Q: What does r2SCAN+rVV10 give for SrLa2Se3 (Immm, No. 71)?
A: The number of electrons in occupied 5d states per La atom is 2.2, the number of electrons in occupied 4f states per La atom is 0.2, the mean energy of the filled lanthanum 4f states measured from the Fermi level is -2.59 eV, the number of electrons in occupied 4p states per Se atom is 4.7 and the mean energy of the filled selenium 4p states measured from the Fermi level is -4.33 eV.

Task: estimate the r2SCAN result for BaAg4Sn6 (P-6m2, No. 187).
Answer: number of electrons in occupied 5p states per Sn atom 2.7 and mean energy of the filled tin 5p states measured from the Fermi level -3.21 eV

Q: What does r2SCAN give for Sc4RhIr3 (I4/mmm, No. 139)?
A: The number of electrons in occupied 3d states per Sc atom is 1.8, the mean energy of the filled scandium 3d states measured from the Fermi level is -3.02 eV, the number of electrons in occupied 4d states per Rh atom is 8.4, the mean energy of the filled rhodium 4d states measured from the Fermi level is -2.95 eV, the number of electrons in occupied 5d states per Ir atom is 8.1 and the mean energy of the filled iridium 5d states measured from the Fermi level is -3.19 eV.

Task: estimate the r2SCAN result for Ni6ZnAl3 (P21/m, No. 11).
Answer: number of electrons in occupied 3d states per Ni atom 8.9, mean energy of the filled nickel 3d states measured from the Fermi level -2.06 eV, number of electrons in occupied 3d states per Zn atom 9.9, mean energy of the filled zinc 3d states measured from the Fermi level -7.57 eV, number of electrons in occupied 3p states per Al atom 2.5 and mean energy of the filled aluminum 3p states measured from the Fermi level -4.42 eV